First-principles data

We ran r²SCAN+rVV10 shifted to the HSE06 gap on CsZnNpSe₃ in Cmcm, no. 63 and found that its refractive index at long wavelengths is 2.35, its electronic permittivity is 5.54, its refractive index at 589 nm is 2.57, its birefringence at long wavelengths is 0.293, its birefringence at 589 nm is 0.531 and its onset of direct absorption at 1 per μm is 1.85 eV.

When NbMoO₄ in Cmmm, no. 65 is calculated with r²SCAN+U, the elastic constant (C11) is 488 GPa, the elastic constant (C12) is 25.3 GPa, the elastic constant (C13) is 209 GPa, the elastic constant (C22) is 406 GPa, the elastic constant (C23) is 122 GPa and the elastic constant (C33) is 428 GPa.

When In₃AlSb₄ in P4̄3m, no. 215 is calculated with HSE06, the calculated least direct gap is 0.84 eV, the calculated band gap with spin-orbit coupling is 0.60 eV and the calculated least direct gap with spin-orbit coupling is 0.60 eV.

When Fe₆CoPd₅ in Immm, no. 71 is calculated with r2SCAN, the energy of formation is -0.09 eV/atom.

We ran r²SCAN shifted to the HSE06 gap on TaIrCuAl in F4̄3m, no. 216 and found that its direct absorption at 589 nm is 38 per μm and its efficiency of an ideal solar cell 0.5 μm thick by direct absorption is 9.1 %.

When Co(SO₄)F in P1̄, no. 2 is calculated with r²SCAN+U, the mean Bader basin volume (Co) is 7.4 Å³, the mean Bader basin volume (S) is 3.4 Å³, the mean Bader basin volume (O) is 14.8 Å³ and the mean Bader basin volume (F) is 13.3 Å³.

We ran r²SCAN+rVV10 on Rb₂ZnCl₄ in Pnma, no. 62 and found that its electron mass (along a) is 0.42 m_e, its electron mass (along b) is 0.44 m_e and its electron mass (along c) is 0.45 m_e.

When La₄CoO₈ in C2/c, no. 15 is calculated with r²SCAN+U, the calculated least direct gap is 1.53 eV.